Computed values

AlAsO4 (C222_1) by DFT-LDA -> average electron effective mass 0.62 m₀
Mg2AgAu3Cu10 (Cm) by r²SCAN -> calculated energy gap 0.00 eV
Cd3MgS3Se (Amm2) by r²SCAN -> calculated energy gap 1.65 eV
TiWMoCo (Imm2) by DFT-LDA -> magnetization M 0.00 μ_B/atom
Co4Ag3Al (Cm) by DFT-LDA -> density of electronic states g(E) within roughly 0.2 eV on either side of the Fermi level 1.012 states/eV per atom, spin polarization near the Fermi level -60.79 %, maximum local spin moment 1.542 Bohr magnetons
RuInS4 (P2_1/c) by SOGGA -> calculated energy gap 0.00 eV
UHf2O6 (C2/m) by r²SCAN -> atomic volume 14.0 Å³ per atom
Rh4AuMg3 (I4_1/amd), 10 GPa by r²SCAN -> (V − V_0)/V_0 -5.667 %
Ge10SiC (Cm) by r²SCAN -> shortest C–neighbor distance in the first coordination shell 2.060 Å, distance from C to its farthest first-shell neighbor 2.222 Å
HgIn4P4Se (R3m) by PET-OMat-S (machine-learned potential) -> c44 22.12 GPa, ν_VRH 0.292, polycrystalline P-wave velocity 4.130 km/s, v_t (polycrystal) 2.238 km/s, θ_D from elastic constants 247.2 K
V2W2Mo3 (C2/m) by PET-OMAD-S (machine-learned potential) -> E_form -0.09 eV per atom
TiSiGe (P2/c), -4.5% (010) biaxial strain by PET-OMAD-S (machine-learned potential) -> strain energy per atom 56.21 meV per atom, average in-plane normal stress (+ tensile, − compressive) -15.19 GPa